DFT results

the reaction SiClCH2CHCH2* → CH2CHCH2* + SiCl* on Si-terminated MnP-type RhSi(011) (axes b < a < c) by rev-vdW-DF2 => length of the breaking C-Si bond in the transition state 2.52 Å, TS imaginary mode frequency with a frozen slab (absolute value) 71 1/cm, Bader charge on the adsorbate in the transition state (net) -0.29 e, ZPE correction to the forward barrier -0.02 eV